Formula & Space group & Case & Theory & Result & experiment \\
\hline
GaAl2P3 (11-20) surface & P3m1 & 5.8 Å thick film & DFT (PBE) & electron affinity 5.1 eV & - \\
HfZrGe2O8 & P422 & - & MACE-MPA-0 (machine-learned potential) & bulk modulus B 223 GPa & - \\
CdMgSTe & P3m1 & - & GLLB-SC & calculated lowest direct band-gap energy E_dir 1.571 eV & - \\
hexagonal close-packed Mg (10-10) surface & - & 11.0 Å thick film & PBE+D3(BJ) & calculated VBM–CBM gap 0.0 eV & bulk Mg (hex, P63/mmc): band gap = 0 eV (a metal, no gap) \\